Simulation summary

Compound & Space group & Case & Method & Cell length a [Å] & c [Å] & Theoretical density [g/cm^3] & Average nearest-neighbor distance ⟨d$_{NN}$⟩ [Å] & Minimum first-shell coordination distance d$_{min}$ of Br [Å] & Maximum distance from Br to its first-shell neighbors [Å] \\
\hline
As1 Br1 Fe2 & #187 & P = 15 GPa & DFT-PBEsol & 3.424 & 5.352 & 8.143 & 2.349 & 2.473 & 2.473 \\